Measurements on unstrained SnO2 (rutile, P42/mnm) find a highest zone-centre phonon of 776 cm⁻¹ (B2g Raman). PBEsol+D3(BJ)-ATM+SOC predicts that rutile SnO$_2$ (space group P4$_2$/mnm) (+0.75% biaxial strain parallel to (100)) (remark: without LO-TO splitting) has a maximum zone-center phonon frequency (no LO-TO splitting) of 742 1/cm.